Calculated properties

formula  system  functional  remark  shortest bond length N-Ga [Å]  longest bond length N-Ga [Å]  bond length N-Al (to the adsorbate) [Å]
bare GaN(10-10)  surface N atom (bonded to 3 Ga, and to Al of the adsorbate; 0.2 Å above the adsorbate-free surface's top heavy atom; one of 2 alike) beside reacted AlMe2Cl (split into CH3AlCl (on Ga and N) and CH3 (on Ga)), coverage 1.01 per nm²  r2SCAN+rVV10  other products may be lower  1.94  2.02  1.96